{"formula": "4H-SiC", "sg": "No. 186", "case": "complex formed by a F-on-C substitution and a Mg-on-Si substitution, 4H polytype, charge 0, spin 1/2, on the hexagonal site of C and the quasi-cubic site of Si, about C1 symmetry, nucleus: Si with 4 C at 1.86 to 1.89 Å, 2.93 Å from the atom with the most spin", "xc": "r²SCAN on HSE06 geometries", "remark": "this charge is never the stable one", "Voronoi atomic spin population ρ [electrons]": 0.018}